Calculated properties

1. TaNa2CsSe3O (space group Cm), under 2 GPa: evGW0@r2SCAN calculated energy band gap 4.8 eV
2. PtSn2ZrSe8 (space group P2/m): optB88-vdW calculated energy band gap 0.3 eV
3. Ga2Au2Pt3 (space group R-3m): HISS calculated energy band gap 0.0 eV
4. Mo3Cr3Si2 (space group R-3): BLYP calculated energy band gap 0.0 eV